Simulation summary

Within r2SCAN+rVV10, a surface Zn atom (bonded to H and 3 O; 0.9 Å below the adsorbate-free surface's top heavy atom) beside the adsorbed product of the step SiH3* → SiH2* + H* (earlier: SiH3(NiPr2) dissociates at its bond to NiPr2) on bare wurtzite ZnO(10-10) (coverage 0.75 per nm²) (remark: the product may have lower forms) is found to have an interatomic distance between bonded Zn and H atoms of 1.81 Å, a shortest Zn–O bond of 1.88 Å and a longest Zn–O bond of 1.99 Å.